MS2 run on gallium orthotantalate (GaTaO4) [Cmmm], +1% axial strain in the [010] direction finished: energy relative to the unstrained cell = 0.822 meV/atom, uniaxial stress, positive in tension = 1.905 GPa
CHGNet 0.3.0 (machine-learned potential) run on cubic Sr2Si [Fm-3m], -0.8% biaxial strain in the (001) plane finished: energy relative to the unstrained cell = 0.874 meV/atom, mean in-plane stress, positive in tension = -0.463 GPa
DFT-r2SCAN run on Sc2InAlN4 [R3m], (0001)-plane biaxial strain: +1.5% finished: energy relative to the unstrained cell = 7.292 meV/atom, mean in-plane stress, positive in tension = 7.251 GPa
PET-OMat-S (machine-learned potential) run on dicobalt carbide (Co2C) [Pnnm], (001)-plane biaxial strain: -1.5% finished: energy relative to the unstrained cell = 5.203 meV/atom, mean in-plane stress, positive in tension = -6.252 GPa
DFT-r2SCAN run on MgB2GeO6 [R-3], biaxially strained by +4.5% in the (11-20) plane, cell otherwise fixed finished: energy relative to the unstrained cell = 37.74 meV/atom, mean in-plane stress, positive in tension = 13.68 GPa
PET-OMat-S (machine-learned potential) run on wurtzite CdSe [P63mc], +2% biaxial strain in the (10-10) plane finished: energy relative to the unstrained cell = 4.892 meV/atom, mean in-plane stress, positive in tension = 1.278 GPa
DFT-PBEsol run on CdSiF6 [R-3], (10-10)-plane biaxial strain: +1% finished: energy relative to the unstrained cell = 0.489 meV/atom, mean in-plane stress, positive in tension = 0.613 GPa
DFT-PBEsol run on ZrIrSb [F-43m], -2.4% biaxial strain in the (001) plane finished: energy relative to the unstrained cell = 21.17 meV/atom, mean in-plane stress, positive in tension = -6.771 GPa